Calculated properties

Compound	Symmetry	Case	Method	Remark	Result
CH2CCHC(CH2)O adsorbed on the Al/Ru-terminated RuAl(110) surface	-	-	rev-vdW-DF2	-	net Bader charge on the adsorbate -1.59 e; work function change on adsorption (one adsorbate per 1.01 nm²) -0.42 eV; highest harmonic wavenumber of the adsorbate 3083 cm-1
Al3Ti	I4/mmm	interstitial O next to a vacancy of Al, vacancy on the 2b Al site, in a hole beside the vacant site, D022 structure	RPBE	not checked against measurements	formation energy relative to that of O's most stable site (extreme Al-rich limit, where a native defect costs no energy) 1.71 eV; formation energy relative to that of O's most stable site (extreme Ti-rich limit, where a native defect costs no energy) 0.56 eV; formation energy relative to that of O's most stable site (chemical potentials midway between their two extremes) 0.86 eV
In interstitial in a-Ni60Nb40	-	largest-void insertion with ionic relaxation, mean of the per-site values	r2SCAN meta-GGA	a learned potential made the glass	Bader charge of In (at rest) 0.09 e; Bader volume of In (at rest) 16.8 Å³; magnetic moment of In (at rest) 0 μB; distance from In to its nearest atom (at rest) 2.47 Å
monoclinic Ga2O3	-	defect pair of a Zr atom occupying a Ga lattice site and the Ga vacancy, charge -2, on the Ga site with 4 O at 1.84 to 1.87 Å, atom: O with 3 Ga at 1.89 to 1.94 Å, 2.0 Å from the defect	HSE06 ΔSCF on r2SCAN geometries	such values missed their lab check	core-level O 1s binding-energy shift (relative to the same site in the perfect crystal) -1.91 eV; core-level O 1s binding-energy shift (relative to the mean over O's sites in the perfect crystal) -1.81 eV
In adatom at a close-packed Rh(100) step	-	-	r2SCAN+rVV10	the program warned about an electronic state; the slab's magnetism may be an artefact	energy at the step's foot relative to the terrace -0.446 eV
F-43m AlP host with tin incorporated at 3.12% of the aluminum lattice positions (7.6×10²⁰ cm⁻³)	-	periodic charge-neutral doping, pristine r2SCAN lattice constants	r2SCAN meta-GGA	not checked against measurements	mean linear lattice strain if the cell were freed 0.158 %; linear lattice strain per dopant density 2.07 Å³; theoretical change in the band gap from the dopants' lattice strain alone 0.008 eV
oxygen interstitial (O_i) in a-In-Ga-Zn-O with In:Ga:Zn = 1:3:2	-	site whose relaxed q = 0 state is a peroxy group, bonds in Å: first O to Ga 1.88 and Zn 2.05, second O to Zn 2.13 and In 2.21	DD-PBE0	a learned potential made the glass; not checked against measurements, and a related check on crystals missed; a single hole may be bound too weakly; one site in one model; includes a lasting rearrangement of the glass	transition level below conduction band (0/-1) 1.15 eV; transition level below conduction band (-1/-2) 2.03 eV; transition level above valence band (0/-1) 2.81 eV; transition level above valence band (-1/-2) 1.93 eV
Si(100)-(2×1) slab with one OH at the same end of every dimer in a row and one H at the opposite end	-	N atom (in a molecule with no bond to the surface; bonded to 3 C; accepting an H bond from O) of intact adsorbed NMe3, adsorbate coverage of 0.85 per nm²	PBEsol ΔSCF on r2SCAN+rVV10 geometries	not checked against measurements; the surface is metastable, as it has a lower form	core-level N 1s binding-energy shift (relative to N bonded to 3 C in gaseous NMe3) -0.24 eV
β-Si3N4(0001) with 6.0 × 10¹⁴ NH2/cm² and 6.0 × 10¹⁴ NH/cm²	-	etch step (*N)2(*NH)SiH + H2O(g) → (*N)2SiH(OH)···*NH2 (H2O adding across the Si-N back bond (to *NH)), 1.50 nm² supercell	r2SCAN+rVV10	not checked against measurements	adsorption energy before reaction (negative if bound) -0.62 eV
gallium zinc oxide (amorphous, 5 Ga per 1 Zn)	-	O atom (neighbours Ga at 1.89 Å (which has 4 O), Ga at 1.94 Å (4 O), Zn at 2.01 Å (4 O); 2.6 Å from the defect) at an O vacancy with one H 2.3 Å away (charge 0; as H on metal; the missing O was bonded to 3 Ga; the metals nearest to the vacant site are Ga at 1.6 Å, Ga at 1.7 Å, Ga at 1.9 Å, Zn at 3.2 Å and Ga at 3.3 Å)	HSE06 on r2SCAN geometries	not checked against measurements; a learned potential made the glass; this form is never the stable one in HSE06	isotropic ¹⁷O hyperfine coupling -197 MHz; principal ¹⁷O hyperfine value (smallest in size) -179 MHz; principal ¹⁷O hyperfine value (middle in size) -180 MHz; principal ¹⁷O hyperfine value (largest in size) -231 MHz
m-ZrO2	-	defect pair of a Nb atom occupying a Zr lattice site and an Y atom occupying a Zr lattice site, lowest formation energy configuration for each q	HSE06 hybrid DFT	the supercell may bias an open shell's anisotropy; not checked against measurements	change in formation energy at a hydrostatic volume change of -1.5% (charge +1, Fermi level at the valence band top) 39 meV; change in formation energy at a hydrostatic volume change of +1.5% (charge +1, Fermi level at the valence band top) -69 meV; change in formation energy at -2% biaxial strain in the (001) plane (charge +1, Fermi level at the valence band top) 4 meV; change in formation energy at +2% biaxial strain in the (001) plane (charge +1, Fermi level at the valence band top) -98 meV; change in formation energy at -1% strain under uniaxial stress along [100] (charge +1, Fermi level at the valence band top) 1 meV; change in formation energy at +1% strain under uniaxial stress along [100] (charge +1, Fermi level at the valence band top) -11 meV
cubic Y2O3	No. 206	oxygen–yttrium divacancy, charge -2, spin 1/2, on the Y site with 6 O at a mean 2.28 Å, about C1 symmetry, nucleus: O with 4 Y at 2.28 to 2.30 Å, 4.58 Å from the atom with the most spin	HSE06 hybrid DFT	-	isotropic ¹⁷O hyperfine coupling a -11.2 MHz; axial ¹⁷O hyperfine coupling b (A∥ = a + 2b) -1.82 MHz; quadrupole coupling eQVzz/h of ¹⁷O -1.04 MHz; field-gradient asymmetry η 0.54; net spin on the atom (in its Voronoi cell) 0.039 electrons; net s spin on the atom (in its PAW sphere) 0.001 electrons
reaction MoO2(acac)2* → MoO2(acac)* + acac* on Mo(110) precovered with 9.1 NH per nm²	-	1.75 nm² cell, acac: acetylacetonate	harmonic transition-state theory on RPBE//rev-vdW-DF2	the layer has a lower arrangement that the search missed; the barrier may be too high, as the path starts above the reactants' lowest state; the layer rearranges into a higher form than its reference, and a lower one may exist; any barrier to entering the layer is left out; only an estimate, as no saddle converged; may be too fast, as any rise to the separated fragments isn't counted	log10 of the reaction probability per collision from the gas (300 °C, if the layer doesn't block it) -20.3
indium gallium oxide (amorphous, 1 In per 1 Ga)	-	O atom (bonded to 1 In and 2 Ga; 3.41 Å from the defect) at an O vacancy (charge 0; the missing O was bonded to 3 Ga; nearest metals Ga at 1.4 Å, Ga at 1.9 Å, Ga at 2.3 Å, In at 3.4 Å and Ga at 3.7 Å)	r2SCAN meta-GGA	not checked against measurements; a learned potential made the glass; with the core hole its sign may differ	initial-state O 1s binding-energy shift (relative to its element's mean in the defect-free film) -0.05 eV; initial-state O 1s binding-energy shift (relative to the same atom without the defect) 0.01 eV
monoclinic HfO2	No. 14	F at an interstitial site, direction-averaged, q = -1, n_def = 1e20 cm⁻³, carrier-phonon scattering not included	HSE06 (partly with r2SCAN force constants) + T-matrix and Boltzmann transport	the same calculation in r2SCAN missed its lab check on dopants that give free carriers; the defect's scattering is probably a little low; the host's anharmonic force constants fit less well than usual	lattice thermal conductivity at 200 K 15.6 W/(m K); lattice thermal conductivity at 400 K 8.19 W/(m K); lattice thermal conductivity at 600 K 5.76 W/(m K)
hydroxylated α-Al2O3(0001) slab carrying 15.3 bridging OH groups per square nanometre	-	reaction O-H* + O-Ta(NMe2)4* → (O)2Ta(NMe2)3* + HNMe2 (later ligand exchange; following O-H* + Ta(NMe2)5 → O-Ta(NMe2)4* + HNMe2; the grafted Ta is bonded to one O of the surface), 1.37 nm² surface cell	HSE06-D3(BJ)//r2SCAN+rVV10	-	theoretical gap of the thin slab with its surface states (before the step) 4.08 eV; highest occupied level of the slab (before the step, relative to vacuum) -4.94 eV; lowest unoccupied level of the slab (before the step, relative to vacuum) -0.86 eV; theoretical gap of the thin slab with its surface states (at the transition state) 3.87 eV; theoretical gap of the thin slab with its surface states (after the step, with any gaseous product gone) 4.34 eV; highest occupied level of the slab (after the step, with any gaseous product gone, relative to vacuum) -5.22 eV
reaction Co(iPr-amd)2(g) + 2 SiH4(g) → CoSi2(s) + 2 HiPr-amd(g) + 3 H2(g)	-	HiPr-amd: N,N'-diisopropylacetamidine, iPr-amd: N,N'-diisopropylacetamidinate	optB88-vdW//rev-vdW-DF2	this method missed its lab check, putting depositions too far uphill	electronic reaction energy -3.09 eV; reaction free energy with each gas at 1 bar (200 °C) -4.25 eV; reaction free energy with each gas at 1 bar (300 °C) -4.50 eV; reaction free energy with each gas at 1 bar (400 °C) -4.76 eV
aqueous cleavage of the Ti-N bond of Ti(OOH)(OH)2-NHTi(OH)3 (a cluster model of titanium nitride in peroxide) by HF	-	3 added explicit waters, c(etchant) = 1 mol/L, via initial addition of the new group to the metal	ωB97M-V/SMD//B3LYP-D4	this method missed its lab check; includes the metal's uptake of water; the metal may hold too few waters; forms with a further bridge, which can be much lower, were left out	Gibbs energy of the reactant complex relative to the separated reactants (25 °C) -20.0 kJ/mol; Gibbs energy of the first transition state relative to the separated reactants (Ti-F forms, 25 °C) -7.1 kJ/mol; Gibbs energy of the intermediate relative to the separated reactants (with the bond whole and a new group other than water on the metal, 25 °C) -43.6 kJ/mol; Gibbs energy of the second transition state relative to the separated reactants (Ti-N breaks, 25 °C) -19.7 kJ/mol; Gibbs energy of the product complex relative to the separated reactants (25 °C) -127.5 kJ/mol
decomposition AlH(CH3)I* → AlHI* + CH3* on CuAl(001) in its η2 phase (Al/Cu-terminated, axes b < c < a)	-	-	r2SCAN+rVV10//rev-vdW-DF2	this method puts whole depositions too far uphill	reaction energy (each species adsorbed separately) 0.17 eV
individual Ga adatom on the Ru(0001) slab with all fcc sites occupied by H atoms	-	-	transition-state theory on r2SCAN+rVV10	this method missed its lab check on barriers	rate per path of hopping in the easiest direction (25 °C) 4.4e+10 s⁻¹
reaction Mo(Cp)* + H* → Mo* + CpH* on Si-terminated Mo5Si3(110)	-	-	RPBE//rev-vdW-DF2	this method puts whole depositions too far uphill	reaction energy (each species adsorbed separately) 2.42 eV
α-cristobalite SiO2(101) slab bearing 4.9 single silanols (≡Si-OH) per square nanometer of surface	-	band of the bend of OH bonded to In (mixed with the torsion of OH bonded to Si; the lower in wavenumber of 2 such; one mode per cell) at the reacting site after the step In-O-H* + HfCl4 → In-O-HfCl3* + HCl (earlier: InMe3 binds at O-H and loses Me as CH4, then H2O replaces the grafted group's Me with OH, releasing CH4 (twice)), 1.6 nm² supercell	GGA-PBEsol	not checked against measurements; another conformer than in r2SCAN+rVV10; the product may have lower forms	infrared intensity (per cell, field normal to the surface) 1.3 km/mol
a-In–Ga–Zn–O with cation ratio In:Ga:Zn = 10:1:1	-	In atom (bonded to 6 O and 1 H; to 6 O without the defect; 1.96 Å from the defect) at interstitial H (charge -1; as H on metal; nearest metals In at 1.7 Å, In at 2.0 Å, In at 3.1 Å, In at 3.5 Å and Ga at 3.7 Å)	HSE06 on r2SCAN geometries	such values missed their lab check, which had only other elements; a learned potential made the glass; usually not the lowest form at this charge	quadrupole coupling C_Q of ¹¹⁵In 148 MHz
α-quartz GeO2	No. 152	Pd atom occupying a Ge lattice site	r2SCAN with HSE06 band edges	-	zero phonon line (hole capture at charge -1) 3.18 eV; relaxation energy (hole capture at charge -1) 0.94 eV; mean phonon energy (hole capture at charge -1) 56 meV; classical barrier to nonradiative capture (hole capture at charge -1) 1.34 eV; emission width at 300 K (hole capture at charge -1) 0.60 eV
wurtzite AlN	-	defect pair of a Si atom occupying an Al lattice site and the N vacancy, charge -3, spin 1/2, about Cs symmetry, nucleus: N with 4 Al at 1.80 to 2.17 Å, 2.97 Å from the atom with the most spin	PBEsol on HSE06 geometries	-	isotropic ¹⁴N hyperfine coupling a 5.69 MHz; axial ¹⁴N hyperfine coupling b (A∥ = a + 2b) 1.43 MHz; quadrupole coupling eQVzz/h of ¹⁴N -0.34 MHz; net spin on the atom (in its Voronoi cell) 0.030 electrons
gallium zinc oxide (amorphous, 1 Ga per 2 Zn)	-	O atom (bonded to 1 Ga and 2 Zn; 3.16 Å from the defect) at an O vacancy (charge 0; the missing O was bonded to 1 Ga and 2 Zn; nearest metals Ga at 1.5 Å, Zn at 1.5 Å, Zn at 1.9 Å, Ga at 3.0 Å and Zn at 3.3 Å)	r2SCAN meta-GGA	not checked against measurements; a learned potential made the glass; with the core hole its sign may differ	initial-state O 1s binding-energy shift (relative to its element's mean in the defect-free film) -0.10 eV; initial-state O 1s binding-energy shift (relative to the same atom without the defect) -0.30 eV
HfF4(100) plus one HfF4 unit	-	reaction HfH2* + F* + H2(g) → HfH3* + HF(g) at the added Hf atom (originally bonded to 6 F), surface unit cell of 1.52 nm²	RPBE//r2SCAN+rVV10	not checked against measurements	reaction energy of the ligand's uptake 1.71 eV
conversion of adsorbed CH3C(O)O and adsorbed oxygen into adsorbed CH2C(O)O and adsorbed OH on Pt(111)	-	-	harmonic transition-state theory on r2SCAN+rVV10//rev-vdW-DF2	the same calculation in rev-vdW-DF2 missed its lab check on barriers	log10 of the forward rate constant in s⁻¹ (200 °C, per site at unit coverages) -6.6; log10 of the forward rate constant in s⁻¹ (300 °C, per site at unit coverages) -3.3; log10 of the forward rate constant in s⁻¹ (400 °C, per site at unit coverages) -1.0; log10 of the backward rate constant in s⁻¹ (300 °C, per site at unit coverages) 2.2
Si42C10O64 model of amorphous silicon oxycarbide containing 9 at.% carbon and no hydrogen	-	reaction Si-O + H2S → Si-SH + H-O of one molecule with one Si-O bond, at the bond with the most stable TS found	PBE0-D3(BJ) on r2SCAN+rVV10 geometries	barely checked against measurements; the glass is a bond-switching model; probably about 0.2 eV too low, to judge by coupled cluster on molecules	activation barrier (from the molecule's lowest state beside the bond) 0.95 eV
a-In–Ga–Zn–O with cation ratio In:Ga:Zn = 5:1:6	-	In atom (bonded to 5 O at 2.00 to 2.39 Å), defect-free, melt-quenched sample 7	HSE06 on r2SCAN geometries	such values missed their lab check, which had only other elements; a learned potential made the glass; the sign means little, as η is near 1	quadrupole coupling C_Q of ¹¹⁵In -418 MHz
gas-phase reaction CH3CH2N(CH3)CH3 → N(CH3)2 + C2H5	-	-	PBE0-D3(BJ)	-	reaction enthalpy at 298 K 309.1 kJ/mol; reaction entropy at 298 K and 1 bar 202 J/(mol K)
gas-phase dissociative electron attachment e⁻ + MgCl(NEt2) → MgCl + NEt2⁻	-	-	CCSD(T)//ωB97X-D3(BJ)	not checked against measurements	thermochemical threshold energy at 0 K 2.39 eV